Computed values

crystal & symmetry & method & result \\
\hline
CoIrZrMg & P$\bar{4}$3m & r2SCAN meta-GGA & E$_{form}$ -0.5 eV/atom \\
Sc3CdIr4Rh4Al4 & P-43m & r2SCAN meta-GGA & density 10.69 g cm⁻³; mean distance to the closest neighbouring atom 2.684 Å; lattice parameter along the a axis 6.203 Å; avg. NN distance at the Sc site (8 neighbors) 2.685 Å \\